First-principles data

r2SCAN meta-GGA gives P4̅m2 InAlP2 with Te at 3.4×10²⁰ cm⁻³ on 1.56% of P sites (neutral dopants arranged periodically in an ordered alloy, fixed undoped r2SCAN cell, without spin-orbit interaction) (remark: the same calculation in HSE06 missed its lab check) an optical effective mass (undoped host with as many electrons in rigid bands) of 0.428 m_e and a unscreened plasma energy (undoped host with as many electrons in rigid bands) of 1.05 eV.
LAK on r²SCAN geometries gives BP (F-43m) with Be on 6.25% of the B sites (2.7×10²¹ cm⁻³) (periodic array of neutral dopants, at the undoped r2SCAN lattice, no spin-orbit coupling) (remark: the same calculation in HSE06 missed its lab check) an optical effective mass (undoped host with as many holes in rigid bands) of 0.449 m_e and a unscreened plasma energy (undoped host with as many holes in rigid bands) of 2.87 eV.
r2SCAN meta-GGA predicts that c-BN:Ge (F-43m) with Ge_B on 3.12% of B sites, 2.7×10²¹ cm⁻³ (non-SOC calculation, ordered array of neutral impurities, host at its undoped r2SCAN lattice constants) (remark: the same calculation in HSE06 missed its lab check) has an optical effective mass (undoped host with as many electrons in rigid bands) of 0.442 m_e and a unscreened plasma energy (undoped host with as many electrons in rigid bands) of 2.88 eV.
LAK on r²SCAN geometries gives GaP (F-43m) with Si on 3.12% of the P sites (7.7×10²⁰ cm⁻³) (periodic array of neutral dopants, at the undoped r2SCAN lattice, no spin-orbit coupling) (remark: the same calculation in HSE06 missed its lab check) an optical effective mass (undoped host with as many holes in rigid bands) of 0.486 m_e and a unscreened plasma energy (undoped host with as many holes in rigid bands) of 1.48 eV.
TASK on r²SCAN+rVV10 geometries predicts that 2H-WSe2 (space group P63/mmc) with Br replacing 2.08% of the Se atoms (6.7×10²⁰ cm⁻³) (bulk layered structure, periodically repeated neutral impurities, r2SCAN+rVV10 lattice of the pure host, spin-orbit coupling not included) (remark: the same calculation in HSE06 missed its lab check; the sampled k-points may miss some valleys) has an optical effective mass (undoped host with as many electrons in jellium) of 0.566 m_e and a unscreened plasma energy (undoped host with as many electrons in jellium) of 1.28 eV.
HSE06 on r²SCAN geometries gives InAlP2 (P-4m2) with Mg on 6.25% of the Al sites (6.8×10²⁰ cm⁻³) (ordered alloy, periodic array of neutral dopants, at the undoped r2SCAN lattice, no spin-orbit coupling) (remark: this method missed its lab check) an optical effective mass (undoped host with as many holes in rigid bands) of 0.637 m_e and a unscreened plasma energy (undoped host with as many holes in rigid bands) of 1.21 eV.
TASK on r²SCAN geometries gives GaP (F-43m) with S on 1.56% of the P sites (3.9×10²⁰ cm⁻³) (periodic array of neutral dopants, at the undoped r2SCAN lattice, no spin-orbit coupling) (remark: the same calculation in HSE06 missed its lab check) an optical effective mass (undoped host with as many electrons in rigid bands) of 0.356 m_e and a unscreened plasma energy (undoped host with as many electrons in rigid bands) of 1.22 eV.
r2SCAN meta-GGA gives c-SrTiO3:Sb (Pm-3m) with Sb_Ti on 12.5% of Ti sites, 2.1×10²¹ cm⁻³ (non-SOC calculation, ordered array of neutral impurities, host at its undoped r2SCAN lattice constants) (remark: the same calculation in HSE06 missed its lab check; forms that distort the whole host were lower) an optical effective mass (undoped host with as many electrons in rigid bands) of 0.783 m_e and a unscreened plasma energy (undoped host with as many electrons in rigid bands) of 1.92 eV.